Computed values

When Ba2PdGaSi2 (Pmm2) is calculated with optB88-vdW, the enthalpy of formation is -0.62 eV atom⁻¹.
When Cu4Ga3IrTe8 (P-4) is calculated with r2SCAN meta-GGA, the ρ is 6.48 g/cm^3, the energy relative to the most stable decomposition products is 112 meV/atom, the cohesion energy is 3.30 eV atom⁻¹ and the N(EF) is 0.31 per eV per atom.
We ran r2SCAN meta-GGA on Gd2Pd2O7 (P21) and found that its ρ is 7.88 g/cm^3, its energy relative to the most stable decomposition products is 118 meV/atom and its cohesion energy is 5.24 eV atom⁻¹.
We ran r2SCAN meta-GGA on Zr2O3(OH)2 (P2_1/c, No. 14) and found that its volume is 9.9 A^3/atom.